[r2SCAN ΔSCF on r2SCAN+rVV10 geometries] bare (-111) surface of monoclinic HfO2, Cl atom (bonded to 2 Hf of the surface) of reacted SiCl4 (split into Cl3Si (on Hf and O) and Cl (on Hf)), at a coverage of 0.76/nm² (remark: not checked against measurements; other products may be lower): ΔEB(Cl 2p3/2) relative to Si-bonded Cl in SiCl4 gas = -3.23 eV, ΔBE_initial(Cl 2p3/2) vs. Cl bonded to Si in SiCl4(g) = -1.52 eV, final-state effect on the Cl 2p3/2 core-electron binding energy shift from Cl bonded to Si in gaseous SiCl4 = -1.71 eV
[ωB97X-D3(BJ)] gas-phase reaction NH3 + cyclo[OSiH2OSiH2] → NH2SiH2OSiH2OH, second reactant: a molecular model of a siloxane ring of two Si; surface modeled: silica: reaction-centre Si charge in the product by Hirshfeld partitioning = 0.46 e
[LAK on r2SCAN geometries] a-InGaO (In:Ga = 3:1), In atom (bonded to 4 O; to 5 O without the defect; 2.59 Å from the defect) at an O vacancy (charge +2; the missing O was bonded to 2 In and 1 Ga; nearest metals In at 2.5 Å, In at 2.6 Å, Ga at 2.9 Å, Ga at 3.1 Å and In at 3.5 Å) (remark: such values missed their lab check, which had only other elements; a learned potential made the glass): quadrupole coupling constant C_Q of ¹¹⁵In = 228 MHz
[RPBE] the Σ5 (210)[001] symmetric tilt grain boundary in bcc Ta (remark: not checked against measurements; the cut leaves faces that lie above the crystal's plain ones; may depend on the cell's size): work of separation of the interface = 3.88 J m-2
[DLPNO-CCSD(T)/CBS//B3LYP-D4 plus ωB97M-V/SMD solvation with no outer waters and a literature proton hydration energy] aqueous acid–base equilibrium [HfF(OH)3(H2O)2] ⇌ H⁺ + [HfF(OH)4(H2O)]⁻ (remark: the same calculation in ωB97M-V/SMD missed its lab check; the method's mean absolute error on like measurements is 4.4 log units): pKa value at 25 °C = 9.1
[RPBE at r2SCAN's lattice] beta-Si3N4, Si(i) defect, charge -1, Cs symmetry, atom: the defect's Si, with 1 N and 2 Si as neighbours: Einstein frequency along the stiffest axis (all other atoms fixed) = 386 cm-1
[r2SCAN+rVV10] Ru(EtCp)2 adsorbed on Ru(0001), with a quarter layer of O in hcp hollows (2×2), not dissociated, surface concentration 0.99E14 cm-2 (remark: not checked against measurements): ΔE_ads (negative means binding) = -1.50 eV
[HISS] complex of added H and an As dangling bond (back bonds to two Ga and one In) in the vicinity of the Al2O3–In0.5Ga0.5As(110) interface, depth 1.0 Å in In0.5Ga0.5As, interface 2 = lower (110) In0.5Ga0.5As face meeting Al2O3 (remark: one site in one model; one charge is only metastable; a lower structure may be missing; the same calculation in HSE06 missed its lab check): ε(0/-1) − E_VBM, In0.5Ga0.5As = 1.56 eV
[PBE0-D3(BJ)//ωB97X-D3(BJ)] gaseous ZrF4(NH3), name: amminetetrafluorozirconium (remark: not checked against measurements; the ion is at best metastable): vertical detachment energy of the anion = 0.95 eV
[scalar-relativistic ωB97M-V] single gas-phase pair of neutral Be and S atoms, lowest-energy state found, with respect to the isolated atoms (remark: not checked against measurements): interaction energy at a separation of 0.07 Å = 8352.0 eV, interaction energy at a separation of 0.1 Å = 4972.3 eV, interaction energy at a separation of 0.125 Å = 3501.4 eV, interaction energy at a separation of 0.15 Å = 2594.5 eV, interaction energy at a separation of 0.2 Å = 1585.1 eV, interaction energy at a separation of 0.25 Å = 1055.9 eV
[r2SCAN + T-matrix and Boltzmann transport] wurtzite BeO (space group P63mc), Zn on Be's site, charge -2, no free-carrier scattering, averaged over directions (remark: this method missed its lab check on dopants that give free carriers; the defect's scattering is probably a little low): phononic thermal conductivity at 300 K with 1 × 10¹⁷ defects per cubic centimeter = 352 W/(m·K), κph (T = 300 K, n_def = 1 × 10¹⁸ cm⁻³) = 341 W/(m·K), 300 K lattice thermal conductivity at a defect density of 1E19 cm-3 = 267 W/(m·K), lattice thermal conductivity at 300 K for a defect concentration of 1 × 10²⁰ cm⁻³ = 105 W/(m·K), lattice thermal conductivity at 300 K for a defect concentration of 1 × 10²¹ cm⁻³ = 27.1 W/(m·K)
[r2SCAN + T-matrix and Boltzmann transport] ZnInGaO4 (space group R3m, #160), W(Zn) defect, ordered model, q = +4, n_def = 1×10²⁰ cm⁻³, without phonon-carrier scattering (remark: this method missed its lab check on dopants that give free carriers; the defect's scattering is probably a little low; the real, disordered material conducts heat much less well): average phonon-defect scattering rate at 0.5 THz due to force-constant changes only = 0.11 ns⁻¹, average phonon-defect scattering rate at 1 THz due to force-constant changes only = 1.9 ns⁻¹, average phonon-defect scattering rate at 1.5 THz due to force-constant changes only = 13 ns⁻¹, average phonon-defect scattering rate at 2 THz due to force-constant changes only = 100 ns⁻¹, average phonon-defect scattering rate at 3 THz due to force-constant changes only = 120 ns⁻¹, average phonon-defect scattering rate at 4 THz due to force-constant changes only = 140 ns⁻¹